Calculations on a suspended (101)-oriented film, 0.66 nm in thickness, of Ru2Al3 (I4/mmm) (11 atomic layers, both faces Al-terminated and cut 0.58 Å above the next Al layer, 300 K, current along [010]) with PBEsol + non-self-consistent spin-orbit coupling on rescaled r2SCAN geometries (remark: not checked against measurements) yield a conductance per unit width in the ballistic limit (Fermi energy shifted by -0.2 eV) of 5.70 G₀/nm, a conductance per unit width in the ballistic limit (Fermi energy shifted by -0.1 eV) of 4.92 G₀/nm, a conductance per unit width in the ballistic limit (Fermi energy shifted by +0.1 eV) of 4.34 G₀/nm and a conductance per unit width in the ballistic limit (Fermi energy shifted by +0.2 eV) of 4.12 G₀/nm. Calculations on a suspended (001)-oriented film, 1.17 nm in thickness, of MoSi2 (moly disilicide) (I4/mmm) (9 atomic layers, both faces Si-terminated and cut 1.29 Å above the next Mo layer, with 9.7 N atoms/nm² adsorbed in an ordered layer on the top face, 300 K, current along [010]) with PBEsol on rescaled r2SCAN geometries (remark: not checked against measurements) yield a conductance per unit width in the ballistic limit (Fermi energy shifted by -0.2 eV) of 3.57 G₀/nm, a conductance per unit width in the ballistic limit (Fermi energy shifted by -0.1 eV) of 4.31 G₀/nm, a conductance per unit width in the ballistic limit (Fermi energy shifted by +0.1 eV) of 6.64 G₀/nm and a conductance per unit width in the ballistic limit (Fermi energy shifted by +0.2 eV) of 7.36 G₀/nm.